GeN4SiZr (I212121) by TASK => computed widest gap near the Fermi level 3.507 eV, computed gap between filled and empty levels 3.507 eV